Within r2SCAN, a neutral N-site vacancy (next to 4 In) in In<sub>4</sub>Al<sub>2</sub>N<sub>5</sub>As [Cm] (36-atom supercell) is found to have a mean outward shift of the defect site's first shell of neighbours of -0.065 Å and a largest shift of a host atom of 0.203 Å. Within r2SCAN+D3(BJ)-ATM, substitutional La on the Y site in Mg<sub>3</sub>Y<sub>3</sub>PdGa<sub>2</sub> [P31m] (sublattice concentration 1/9) is found to have a substitution energy of 0.3 eV. Within optB88-vdW, a neutral Te-site vacancy (next to 4 Cd) in Cd<sub>3</sub>Hg<sub>2</sub>Se<sub>2</sub>Te<sub>3</sub> [Cm] (30-atom supercell) is found to have a calculated widest gap near the Fermi level of 0.694 eV and a calculated gap between filled and empty levels of 0.694 eV. A (110)-oriented surface of Ru<sub>2</sub>RhNi<sub>2</sub>Al<sub>5</sub> [P4mm] (4.2 Å thick) was studied in r2SCAN, where its density of states within about 0.2 eV of the Fermi level equals 0.667 states/eV per atom.